Compound & System & Functional & Remark & sum of the two in-plane components of the infrared intensity per cell [km/mol] \\
\hline
otherwise H-covered Si(001)-2×1 & band of the bend of GeH bonded to Ge and two Si (2 modes per cell) at the reacting site after the step AsH3(g) → AsH2* + H* (at the two atoms of one dimer (bare Ge and bare Ge)), 2.4 nm² cell & GGA-PBEsol & not checked against measurements; the product may have lower forms; rough, from few k-points & 600 \\